{"compound": "AlN(10-10) surface with each top-layer Al capped by one OH and each top-layer N by one H", "system": "band of the rock of CH3 bonded to N (mixed with the antisymmetric N-C stretch of CH3 bonded to N; the 3rd highest in wavenumber of 3 such; 6 modes per cell) at the reacting site after the step O-H* + Hf(NMe2)4 → O-Hf(NMe2)3* + HNMe2, 0.9 nm² surface cell", "method": "r²SCAN+rVV10", "remark": "noisy force constants; the product may have lower forms", "harmonic wavenumber (intensity-weighted mean) [cm-1]": 1084, "harmonic wavenumber with D in place of H [cm-1]": 832}
{"compound": "alpha-cristobalite SiO2 (101) surface carrying 4.9 × 10¹⁴ single silanols/cm²", "system": "band of the Ru-C stretch of CH bonded to two C and Ru (mixed with the skeletal bend at CH bonded to two C and Ru; one mode per cell) at the reacting site after the step Ru(chd)(CO)3 → Ru(chd)(CO)2* + CO (chd = 1,3-cyclohexadiene), 1.6 nm² surface cell", "method": "GGA-PBEsol", "remark": "such values missed their lab check in r2SCAN+rVV10; the product may have lower forms; less sure, as it couples to atoms that were held", "harmonic wavenumber [cm-1]": 428}
{"compound": "clean Mo(110)", "system": "band of the antisymmetric C-H stretch of CH3 bonded to three Mo (the higher in wavenumber of 2 such; one mode per cell) at the reacting site after the step NMe2* → NMe* + CH3* (earlier: NMe2 is adsorbed alone), 1.1 nm² surface cell", "method": "GGA-PBEsol", "remark": "such values missed their lab check in r2SCAN+rVV10; the product may have lower forms", "harmonic wavenumber [cm-1]": 2726}
{"compound": "2H-Se2W", "system": "N substituting for Se neighboring Ta substituting for W (NSe–TaW), 2H polytype, at the measured lattice, charge 0, Cs symmetry, local vibrational mode: the 3rd highest of 4", "method": "GGA-PBEsol", "harmonic wavenumber [cm-1]": 563}
{"compound": "β-Si3N4(0001) functionalized with NH2 at 6.0/nm² and NH at 6.0/nm²", "system": "band of the twist of SiH2 bonded to I and N (mixed with the bend of NH bonded to two Si; one mode per cell) at the reacting site after the step N-H* + SiH2I2 → N-SiH2I* + HI, 1.5 nm² surface cell", "method": "r²SCAN+rVV10", "remark": "such values missed their lab check in r2SCAN+rVV10; the product may have lower forms", "harmonic wavenumber [cm-1]": 811}
{"compound": "anatase TiO2", "space_group": "I41/amd", "system": "Mg on Ti's site next to interstitial H, charge -1, C1 but nearly Cs symmetry, local vibrational mode: the 2nd highest of 2, a bend or wag of H across its bond to O", "method": "HSE06 at r²SCAN's lattice", "harmonic wavenumber [cm-1]": 997}
{"compound": "Ge(111), with one H on each top Ge atom", "system": "band of the rock of CH3 bonded to N (the 2nd highest in wavenumber of 3 such; 3 modes per cell) at the reacting site after the step Ge-H* + Hf(NMe2)4 → Ge-Hf(NMe2)3* + HNMe2, 1.2 nm² cell", "method": "r²SCAN+rVV10", "remark": "the product may have lower forms", "harmonic wavenumber (intensity-weighted mean) [cm-1]": 1147, "harmonic wavenumber with D in place of H [cm-1]": 922}
{"compound": "Ga2O3(010) (β phase, clean surface)", "system": "band of the torsion of CH3 bonded to Si (mixed with the rock of CH3 bonded to Si; one mode per cell) at the reacting site after the step SiMe3(NMe2) → SiMe3* + NMe2*, 1.4 nm² surface cell", "method": "rev-vdW-DF2", "remark": "such values missed their lab check in r2SCAN+rVV10; the product may have lower forms; less sure, as it couples to atoms that were held", "harmonic wavenumber [cm-1]": 307}
{"compound": "HfO2(-111) (monoclinic, hydroxylated, terminal OH 2.3/nm², bridging OH 2.3/nm²)", "system": "band of the Hf-O stretch of OH bonded to two Hf (the lower in wavenumber of 2 such; one mode per cell) at the reacting site before the step O-H* + O-HfCl3* → (O)2HfCl2* + HCl (earlier: HfCl4 binds at O-H and loses Cl as HCl), 1.3 nm² surface cell", "method": "rev-vdW-DF2", "remark": "such values missed their lab check in r2SCAN+rVV10; less sure, as it couples to atoms that were held", "harmonic wavenumber [cm-1]": 421}
{"compound": "clean Co(0001)", "system": "band of the Mo-Cl stretch of Cl bonded to Mo (one mode per cell) at the reacting site after the step MoO2Cl2 → MoOCl2* + O*, 0.8 nm² surface cell", "method": "r²SCAN+rVV10", "remark": "such values missed their lab check in r2SCAN+rVV10; the product may have lower forms", "harmonic wavenumber [cm-1]": 391}
{"compound": "monoclinic O2Zr", "system": "Hf substituting for Zr neighboring Si substituting for Zr (HfZr–SiZr), charge 0, C1 symmetry, local vibrational mode: the 2nd highest of 3", "method": "PBEsol at r²SCAN's lattice", "remark": "its lab check passed, but had no case like this; the structure may be metastable in r2SCAN; may lie within the host's longitudinal optical band", "harmonic wavenumber [cm-1]": 823}
{"compound": "clean Ru(0001)", "system": "band of the antisymmetric W-C stretch of C bonded to O and W (one mode per cell) at the reacting site before the step W(CO)5* → W(CO)4* + CO* (earlier: W(CO)6 dissociates at its bond to CO), 1.0 nm² surface cell", "method": "r²SCAN+rVV10", "remark": "such values missed their lab check in r2SCAN+rVV10", "harmonic wavenumber [cm-1]": 420}